DFT results

Calculations on a substitutional zinc impurity at the cadmium site (site 3 of 3) in MgCd6Te7 (No. 8) (sublattice concentration 1/12) with r²SCAN yield an energy of substitution of 0.09 eV.
With OFR2, we obtain for Ga substituting for Zn (6-fold site) in Nb6Zn7 (R-3m) (1 in 28) (remark: doubtful: it includes the strain energy of another functional's geometry) an energy of substitution of -0.53 eV.
With rSCAN, we obtain for a substitutional tellurium impurity at the sulfur site in CdZnSSe (No. 115) (sublattice concentration 1/8) (remark: doubtful: it includes the strain energy of another functional's geometry) an energy of substitution of 0.88 eV.
With HSE06, we obtain for a substitutional gallium impurity at the aluminum site (next to 6 Al, 3 Cu and 3 W) in WMoCu2Al8 (No. 149) (sublattice concentration 1/24) an energy of substitution of 0.24 eV.
Calculations on a substitutional phosphorus impurity at the carbon site in Hf4TiC2N3 (No. 71) (sublattice concentration 1/6) with HSE06 (remark: doubtful: it includes the strain energy of another functional's geometry) yield an energy of substitution of 1.85 eV.
Calculations on Se substituting for O in Cs3PtO4 (I4/mmm) (1 in 16) with rev-vdW-DF2 (remark: doubtful: it includes the strain energy of another functional's geometry) yield an energy of substitution of 2.13 eV.
Calculations on a substitutional arsenic impurity at the phosphorus site in Ag3PO4 (No. 161) (sublattice concentration 1/8) with PBEsol yield an energy of substitution of 3.65 eV.
Calculations on a substitutional zinc impurity at the indium site in HfPdAgIn (No. 216) (sublattice concentration 1/8) with MS0 (remark: doubtful: it includes the strain energy of another functional's geometry) yield an energy of substitution of 0.34 eV.